First-principles data

- interface-adjacent H interstitial in the Al₂O₃/Al₀.₂₅Ga₀.₇₅N(0001) heterostructure, Ga-face (0001) Al₀.₂₅Ga₀.₇₅N against a-Al₂O₃, interface 1, 2.4 Å into the amorphous side, neighbours 1 O (charge +1) or 3 Al (charge -1): TASK (remark: one site in one model; its depth differs with its charge; the same calculation in HSE06 missed its lab check) transition level above valence band of Al0.25Ga0.75N (+1/-1) 2.59 eV